First-principles data

We ran DFT-r2SCAN on Np (space group Pnma) and found that its average Np Bader charge is 0.00 e.